Calculated properties

PBEsol predicts that Sc2O2S in P63/mmc (+1% uniaxial strain along [1-100]) has a lowest optical phonon at the zone centre (negative if imaginary) of 98.23 cm⁻¹, a mean electronic relative permittivity of 6.459 and a long-wavelength refractive index (mean over directions) of 2.541.
LDA predicts that SnCdSeTe in P4/nmm, tetragonal has a lowest optical phonon at the zone centre (negative if imaginary) of 31.26 cm⁻¹.